Calculated properties

Task: estimate the PBEsol result for dilute-limit Si incorporation in alpha-titanium aluminum carbide 312.
Answer: heat of solution of Si on C's site 1.72 eV, heat of solution of Si on C's site at saturation 3.22 eV and change of volume by one atom of Si on C's site 11.6 Å³

Task: estimate the r²SCAN result for dilute-limit Si incorporation in Zr₄GaC₂ (Cmcm).
Answer: heat of solution of Si on C's site -0.12 eV, heat of solution of Si on C's site at saturation 1.72 eV and change of volume by one atom of Si on C's site 14.5 Å³